Compound	Space group	Method	Shear modulus [GPa]	Young's modulus [GPa]
TlPdTe	Pnma	r2SCAN	13	36
ZnGaBO4	R3	r2SCAN	57	155